compound & case & method & remark & result \\
\hline
amorphous InGaZnO4 (cooled at 270 K/ps) & In atom (bonded to 4 O; to 5 O without the defect; 2.70 Å from the defect) at an O vacancy holding one H (charge +1; as H on metal; the missing O was bonded to 1 In, 1 Ga and 2 Zn; nearest metals Ga at 1.9 Å, Zn at 2.4 Å, Zn at 2.5 Å, In at 2.8 Å and Ga at 3.3 Å) & HSE06 on r2SCAN geometries & such values missed their lab check, which had only other elements; a learned potential made the glass & quadrupole coupling C_Q of ¹¹⁵In -509 MHz \\
amorphous 2:1:1 indium-gallium-zinc oxide & In atom (bonded to 5 O; 3.72 Å from the defect) at an O vacancy holding one H (charge -1; as H on metal; the missing O was bonded to 2 Ga and 1 Zn; nearest metals Ga at 1.7 Å, Ga at 1.9 Å, Zn at 2.4 Å, Ga at 2.6 Å and Ga at 3.7 Å) & r²SCAN & such values missed their lab check, which had only other elements; a learned potential made the glass; the structure isn't a minimum in HSE06; metals trap two of the electrons, and in HSE06 such forms are almost never as stable as charge +1; the sign means little, as η is near 1 & quadrupole coupling C_Q of ¹¹⁵In 187 MHz; field-gradient asymmetry η 0.90 \\
amorphous In-Ga-Zn oxide (In:Ga:Zn = 4:2:3) & In atom (bonded to 5 O at 2.08 to 2.17 Å), defect-free, quenched sample 4 & r²SCAN & such values missed their lab check, which had only other elements; a learned potential made the glass; the sign means little, as η is near 1 & quadrupole coupling C_Q of ¹¹⁵In -232 MHz; field-gradient asymmetry η 0.96 \\
In$_2$O$_3$ in the amorphous state & In atom (bonded to 5 O; 2.61 Å from the defect) at interstitial H (charge +1; as a hydroxyl; nearest metals In at 2.6 Å, In at 2.6 Å, In at 2.8 Å, In at 2.8 Å and In at 3.5 Å) & LAK on r2SCAN geometries & such values missed their lab check, which had only other elements; a learned potential made the glass; the sign means little, as η is near 1 & quadrupole coupling C_Q of ¹¹⁵In -261 MHz \\
amorphous 4:1:1 indium-gallium-zinc oxide & In atom (bonded to 6 O at 2.09 to 2.25 Å), quenched structure 1, no defects & LAK on r2SCAN geometries & such values missed their lab check, which had only other elements; a learned potential made the glass & quadrupole coupling C_Q of ¹¹⁵In -164 MHz \\
amorphous In-Ga-Zn oxide (In:Ga:Zn = 10:1:1) & In atom (with a share of the trapped electrons; neighbours O at 2.12, 2.16, 2.18, 2.25 and 2.48 Å; nearest metal In at 2.74 Å; 5.03 Å from the defect) at interstitial H (charge -1; as a hydroxyl; nearest metals In at 2.6 Å, Zn at 2.6 Å, In at 2.7 Å, In at 2.8 Å and Zn at 2.9 Å) & HSE06 on r2SCAN geometries & such values missed their lab check, which had only other elements; a learned potential made the glass; it may ionize in a larger cell; metals trap two of the electrons, and in HSE06 such forms are almost never as stable as charge +1 & quadrupole coupling C_Q of ¹¹⁵In -196 MHz; field-gradient asymmetry η 0.76 \\
amorphous 5:1:3 indium-gallium-zinc oxide & In atom (bonded to 6 O; to 5 O without the defect; 3.40 Å from the defect) at an O vacancy (charge +2; the missing O was bonded to 3 In and 1 Zn; nearest metals In at 2.3 Å, In at 2.7 Å, Zn at 2.7 Å, In at 2.8 Å and In at 3.4 Å) & r²SCAN & such values missed their lab check, which had only other elements; a learned potential made the glass; includes a lasting rearrangement of the glass & quadrupole coupling C_Q of ¹¹⁵In -324 MHz; field-gradient asymmetry η 0.24 \\
amorphous In-Ga-Zn oxide (In:Ga:Zn = 2:2:1) & In atom (bonded to 6 O at 2.06 to 2.39 Å), defect-free, quenched sample 4 & r²SCAN & such values missed their lab check, which had only other elements; a learned potential made the glass & quadrupole coupling C_Q of ¹¹⁵In 275 MHz; field-gradient asymmetry η 0.80 \\
amorphous In-Ga oxide (In:Ga = 1:1) & In atom (bonded to 5 O at 2.02 to 2.25 Å), defect-free, quenched sample 2 & LAK on r2SCAN geometries & such values missed their lab check, which had only other elements; a learned potential made the glass; the sign means little, as η is near 1 & quadrupole coupling C_Q of ¹¹⁵In 331 MHz \\
amorphous 5:1:6 indium-gallium-zinc oxide & In atom (bonded to 5 O; 3.23 Å from the defect) at interstitial H (charge -1; as a hydroxyl; nearest metals Zn at 2.4 Å, Ga at 2.5 Å, Zn at 2.6 Å, In at 2.8 Å and In at 3.0 Å) & r²SCAN & such values missed their lab check, which had only other elements; a learned potential made the glass; it may ionize in a larger cell; metals trap two of the electrons, and in HSE06 such forms are almost never as stable as charge +1 & quadrupole coupling C_Q of ¹¹⁵In -135 MHz; field-gradient asymmetry η 0.46 \\
a-InGaO (In:Ga = 3:1) & In atom (bonded to 5 O; 3.28 Å from the defect) at an O vacancy (charge 0; the missing O was bonded to 3 In and 1 Ga; nearest metals Ga at 1.5 Å, In at 1.8 Å, In at 2.4 Å, In at 3.3 Å and Ga at 3.3 Å) & r²SCAN & such values missed their lab check, which had only other elements; a learned potential made the glass & quadrupole coupling C_Q of ¹¹⁵In -259 MHz; field-gradient asymmetry η 0.76 \\
amorphous 3:1:2 indium-gallium-zinc oxide & In atom (bonded to 5 O; to 6 O without the defect; 3.90 Å from the defect) at an O vacancy holding one H (charge +1; as H on metal; the missing O was bonded to 1 In, 1 Ga and 2 Zn; nearest metals Ga at 1.7 Å, In at 2.2 Å, Zn at 2.9 Å, Zn at 3.0 Å and Zn at 3.0 Å) & r²SCAN & such values missed their lab check, which had only other elements; a learned potential made the glass; includes a lasting rearrangement of the glass & quadrupole coupling C_Q of ¹¹⁵In -402 MHz; field-gradient asymmetry η 0.63 \\